Simulation summary

Q: What does r2SCAN-D4//ωB97X-D3(BJ) give for the reactant complex of the gas-phase abstraction WH2Cp2 + CH3 → WHCp2 + CH4 (in the doublet electronic state) (remark: not checked against measurements; strong spin-orbit coupling is left out)?
A: The H_rel (298 K, separated reactants as zero) is -4.4 kJ/mol.